Simulation summary

| Formula | Symmetry | Functional | Reflectance at 450 nm [%] | Reflectance at 550 nm [%] | Reflectance at 633 nm [%] | Reflectance at 650 nm [%] |
|---|---|---|---|---|---|---|
| SmCo2Ge2 | I4/mmm | r²SCAN | 41 | 43 | 44 | 45 |
| CaZnSb2 | I4/mmm | r2SCAN+rVV10 | 48 | 36 | 30 | 28 |
| Ca3Au2Zn3 | Cmcm | r²SCAN | 58 | 65 | 64 | 65 |
| Y3Zr4 | P63/m | r²SCAN | 59 | 57 | 59 | 59 |
| Pd2RhSe6 | C2/m | r2SCAN+rVV10 | 52 | 53 | 52 | 52 |
| Ca3CuIn3Ge2 | P-62m | r²SCAN | 54 | 62 | 59 | 56 |
| LuAgSn | P63mc | r²SCAN | 48 | 57 | 58 | 57 |
| V3Rh | Immm | r²SCAN | 56 | 61 | 67 | 67 |
| UGa3 | Pm-3m | r²SCAN | 65 | 61 | 58 | 57 |
| Ag3Te2 | P-421m | r2SCAN+rVV10 | 27 | 22 | 18 | 19 |
| YNi2Tl | Pmma | r²SCAN | 53 | 54 | 58 | 59 |
| HfCu4ZnAl2 | R-3m | r²SCAN | 51 | 52 | 56 | 57 |